Crystal & System & Method & Remark & Result \\
\hline
β-Ga$_2$O$_3$ (010) surface without adsorbates & surface Ga atom (bonded to 3 O, and to N of the adsorbate; level with the adsorbate-free surface's top heavy atom) beside the adsorbed product of the step NH3 → NH2* + H* (NH3 dissociates at a bond to H), coverage 0.73 per nm² & r2SCAN+rVV10 & the surface is metastable, as it has a lower form; the product may have lower forms & d$_{min}$(Ga–O) 1.77 Å; maximum Ga–O bond length 1.88 Å; distance from surface Ga to the bonded N atom of the adsorbate 2.01 Å \\
a-InGaZnO$_4$ with OH coverage of 6.9 nm⁻² & surface Ga atom (bonded to 5 O; 4.8 Å below the adsorbate-free surface's top heavy atom) beside the adsorbed product of the step O-H* + O-Ta(NMe2)4* → (O)2Ta(NMe2)3* + HNMe2 (earlier: Ta(NMe2)5 binds at O-H and loses NMe2 as HNMe2), coverage 0.86 per nm² & r2SCAN+rVV10 & one small patch, and a learned potential made the glass; the surface is metastable, as it has a lower form; the product may have lower forms & d$_{min}$(Ga–O) 1.82 Å; maximum Ga–O bond length 2.22 Å \\